Calculated properties

Formula; Space group; Functional; Net moment [μB/atom]
Li2NiGe; F-43m; r²SCAN; 0.00
CNTi2; R-3m; GGA-PBEsol; 0.00
niobium beryllium boride NbBeB; P63/mmc; r²SCAN; 0.00
osmium boride Os2B3; P63/mmc; r²SCAN+rVV10; 0.00
TlLu2GaS4; R-3m; HSE; 0.00
Pt-Cd compound PtCd3; P4/mmm; r²SCAN; 0.00
sodium barium germanide NaBa3Ge4; Pmm2; r²SCAN; 0.00
HgO3Sb; P-31m; r²SCAN+rVV10; 0.00